DFT results

## H-covered Ge(001)-2×1, neutral Te atom on Ge's site, surface cell area 1.28 nm²
RPBE//r2SCAN+rVV10 results
remark: r2SCAN+rVV10 missed its lab check; includes a rearrangement of the surface
segregation energy from the ninth atomic layer to the third atomic layer (under a dimer row) (negative if favourable): -0.83 eV